First-principles data

V2SSe3 (space group Pmn21) was studied in DFT-r2SCAN, where its density of states within about 0.4 eV of the Fermi level equals 0.490 states/eV per atom, its spin polarisation near the Fermi level equals 74.21 % and its largest spin moment on one atom equals 1.314 μB.
Ti₂Rh₂Co₂ZnAl (space group P4̄m2) (P4̄m2 ordering, 33% unlike pairs) was studied in MS-B86bl, where its density of states within about 0.4 eV of the Fermi level equals 0.546 states/eV per atom.
In₄HgS₃ (space group P2/c) was studied in DFT-HSE06, where its density of states within about 0.4 eV of the Fermi level equals 0.228 states/eV per atom.
Ti2Re2S3Te5 (space group P3m1) was studied in DFT-HSE06, where its density of states within about 0.4 eV of the Fermi level equals 0.311 states/eV per atom and its spin polarisation near the Fermi level equals 35.74 %.